Computed values

[r²SCAN+rVV10 shifted to the HSE06 gap] Tl2AgGdI6 (space group P-3): ordinary refractive index at 589 nm = 2.27, refractive index along the c axis at 589 nm = 2.22
[r²SCAN+rVV10 shifted to the HSE06 gap] triclinic C5H4O2N4 (space group P-1): n(589 nm, E nearly ⊥ ac) = 1.50, refractive index for 589 nm light polarised at an angle of 10° to the a-axis = 1.92, n(589 nm) at 30° from c = 2.06
[r²SCAN shifted to the HSE06 gap] monoclinic Gd2Ti2O7 (gadolinium titanate) (space group C2/m): n(589 nm) at 10° from c = 1.96, index of refraction for b-polarized light (589 nm) = 1.98, n (λ = 589 nm, E nearly ⊥ bc) = 1.98; vs experiment: Gd2Ti2O7 (Fd-3m): refractive index 2.34 (film, approximate)
[r²SCAN+rVV10 shifted to the HSE06 gap] KLiNpSe3 (space group P21/m): refractive index for 589 nm light polarised at an angle of 30° to the a-axis = 2.24, n(589 nm) at 45° from c = 2.55, index of refraction for b-polarized light (589 nm) = 2.57
[r²SCAN+rVV10 shifted to the HSE06 gap] C22H24CuN6O10 (space group P-1): n(589 nm) at 25° from c = 1.51, refractive index at 589 nm in a direction 25° from the b axis = 1.74, refractive index for 589 nm light polarised at an angle of 47° to the a-axis = 1.80
[r²SCAN shifted to the HSE06 gap with spin–orbit coupling] Rb3PbGe2Cl9 (space group P-3m1): ordinary refractive index at 589 nm = 2.49, refractive index along the c axis at 589 nm = 2.55
[r²SCAN+U shifted to the HSE06 gap] tetragonal Ra2CoNbO6 (space group I4/mmm): ordinary refractive index at 589 nm = 2.39, refractive index along the c axis at 589 nm = 2.77
[r²SCAN+rVV10 shifted to the HSE06 gap] orthorhombic RbPSeS2 (space group Immm): refractive index along the a axis at 589 nm = 2.37, index of refraction for b-polarized light (589 nm) = 2.23, refractive index along the c axis at 589 nm = 2.44
[r²SCAN+U shifted to the HSE06 gap] triclinic Li4MnSnW2O12 (space group P1): n(589 nm) at 26° from c = 2.36, refractive index for 589 nm light polarised at an angle of 19° to the a-axis = 2.37, refractive index at 589 nm in a direction 13° from the b axis = 2.40
[r²SCAN shifted to the HSE06 gap] orthorhombic GeRuSe (space group Pmn2_1): refractive index along the a axis at 589 nm = 4.85, index of refraction for b-polarized light (589 nm) = 5.03, refractive index along the c axis at 589 nm = 5.62
[r²SCAN+rVV10 shifted to the HSE06 gap] monoclinic Li2NpSbTe4 (space group P2/m): RI (589 nm, ⊥ bc plane) = 3.96, index of refraction for b-polarized light (589 nm) = 4.30, refractive index along the c axis at 589 nm = 4.40
[r²SCAN+rVV10 shifted to the HSE06 gap] Tl2TaCl4F2 (space group C2/m): refractive index for 589 nm light polarised at an angle of 14° to the a-axis = 2.01, index of refraction for b-polarized light (589 nm) = 2.13, n(589 nm) at 26° from c = 2.15